Simulation summary

Within r²SCAN+rVV10, a NbSi₂(0001)/ThO₂(111) junction is found to have a shortest distance across of 1.76 Å and an interface dipole of 1.13 eV.
Within r²SCAN+rVV10, an Au(110)/tetragonal PbTiO₃(100) junction is found to have a shortest distance across of 2.32 Å and an interface dipole of 1.53 eV.
Within r²SCAN+rVV10, Im-3m Mo(110) on Cmcm InPO4(011) is found to have a shortest distance across of 2.09 Å and an interface dipole of -1.32 eV.
Within r²SCAN+rVV10, P-3m1 HfTe2(0001) on P21/m Bi2In4S9(101) is found to have a shortest distance across of 3.36 Å and an interface dipole of -0.23 eV.
Within r²SCAN+rVV10, P41212 Ti5Si4(001) on Fm-3m CaO(100) is found to have a shortest distance across of 1.99 Å and an interface dipole of 2.10 eV.
a tetragonal MoO₂(100)/HfS₂(0001) junction was studied in r²SCAN+rVV10, where its shortest distance across equals 2.99 Å and its interface dipole equals 0.54 eV.
Within r²SCAN+rVV10, a Hf₅Si₃(10-10)/Pb₂OClF(010) junction is found to have a shortest distance across of 2.50 Å and an interface dipole of -0.87 eV.
Within r²SCAN+rVV10, a VB(001)/TiP₂S₆(100) junction is found to have a shortest distance across of 1.88 Å and an interface dipole of -1.27 eV.